Computed values

compound; symmetry; system; theory; remark; activation energy for migration along [100] neglecting zero-point energy [eV]; migration energy E_m along [100] including r2SCAN ZPE [eV]
RhSi; Pnma, no. 62; Bᵢ diffusion; PBEsol on rescaled r²SCAN geometries; not checked against measurements; 1.05; 1.05